First-principles data

tetragonal Ir2Rh [I4/mmm] / rSCAN / theoretical band gap 0.00 eV
Ba3PbCu4Te8 [I4mm] / PBEsol (remark: doubtful: the cell and its end members may not have kept one structure) / energy of mixing from BaCuTe2 and PbCuTe2 in the P4/nmm structure -3.861 meV/atom
monoclinic PdAg4Sn (010) surface [C2/m], slab thickness = 8.5 Å / optB88-vdW (remark: doubtful: it includes the strain energy of another functional's geometry) / surface energy 0.89 J/m²
B1 SrO, W-on-Sr substitution, 1 of 16 replaced / rev-vdW-DF2 (remark: doubtful: it includes the strain energy of another functional's geometry) / substitution energy 7.05 eV
trigonal ZrSn3S8 [P3m1], As-on-S substitution (site 4 of 8), 1 of 24 replaced / RS-DDH (remark: doubtful: a hybrid seldom loses a moment, so this one has probably kept a false state from its start) / theoretical widest gap near the Fermi level 0.903 eV / theoretical gap between filled and empty levels 0.000 eV / net spin moment of the cell 0.000 μB / largest spin moment on one atom 0.000 μB
orthorhombic CsNa2TaSe2S2 [Fmm2] / PBEsol / density 4.077 g/cm³ / mean distance to the nearest neighbour 2.584 Å / lattice constant a 9.898 Å / lattice constant b 10.86 Å / lattice constant c 8.819 Å / mean distance from S to its nearest neighbour 2.261 Å
purple plague (AuAl2) [Fm-3m], Ru substituting for Au, 1 in 8 / optB88-vdW / density of states within about 0.4 eV of the Fermi level 0.350 states/eV per atom
Pd3V2S8 [P-3m1], sheet, 3 layers / sX-LDA / ionization energy 7.44 eV
trigonal TaNbCN [P3m1] / SCAN+rVV10 / density of states within about 0.4 eV of the Fermi level 0.364 states/eV per atom
tetragonal CuGa2Te4 (101) surface [I-42m], slab thickness = 5.2 Å / HISS / work function 5.88 eV
K2NaMnCl6 [I4/m], Ba substituting for K, 1 in 6 / PBEsol / net spin moment of the cell 13 μB / largest spin moment on one atom 3.943 μB
FeCuSb2Te2 [Pmc21] / PBEsol (remark: not the ground state) / mean distance from Fe to its 4 nearest neighbours 2.492 Å